[DFT (r2SCAN)] Ag₂ZnBi (P4/mmm): D(E_F) with spin-orbit interaction = 0.33 per eV per atom
[DFT (r2SCAN)] Rb₅Hg₃F₁₂ (P6̄2m): D(E_F) with spin-orbit interaction = 0.41 per eV per atom
[DFT (r2SCAN)] LaAuAl₆ (P4/mmm): D(E_F) with spin-orbit interaction = 0.24 per eV per atom
[r²SCAN+rVV10] La₄Y₃ScTe₈ (R3̄m): D(E_F) with spin-orbit interaction = 0.62 per eV per atom
[DFT (r2SCAN)] Nb12PtIn3 (Pmmm): D(E_F) with spin-orbit interaction = 1.12 per eV per atom
[DFT (r2SCAN)] HfTaNb₂C₄ (P2/m): D(E_F) with spin-orbit interaction = 0.33 per eV per atom, E_coh (SOC) = 7.86 eV/atom
[DFT (r2SCAN)] MnCu4Au3 (Pmma): D(E_F) with spin-orbit interaction = 0.29 per eV per atom
[DFT (r2SCAN)] HfPd₁₄Al (P4/mmm): D(E_F) with spin-orbit interaction = 0.83 per eV per atom
[DFT (r2SCAN)] Mg₂PtGa₆ (C2/m): D(E_F) with spin-orbit interaction = 0.31 per eV per atom
[DFT (r2SCAN)] SrCaAuSi₃ (Fmmm): D(E_F) with spin-orbit interaction = 0.13 per eV per atom
[r²SCAN+U] FePtO₂ (R3̄m): D(E_F) with spin-orbit interaction = 0.12 per eV per atom
[r²SCAN+rVV10] Sr₂Zn₂Bi₃ (C2/m): D(E_F) with spin-orbit interaction = 0.05 per eV per atom
[DFT (r2SCAN)] Y₂MgIr₂ (Immm): D(E_F) with spin-orbit interaction = 0.43 per eV per atom, E_coh (SOC) = 5.32 eV/atom
[DFT (r2SCAN)] Rb₂TlCu₂F₇ (I4/mmm): D(E_F) with spin-orbit interaction = 0.16 per eV per atom
[DFT (r2SCAN)] Ba₃Au₄Ga₄ (Immm): D(E_F) with spin-orbit interaction = 0.62 per eV per atom
[DFT (r2SCAN)] Ba3AcIr2O9 (P63/mmc): D(E_F) with spin-orbit interaction = 0.45 per eV per atom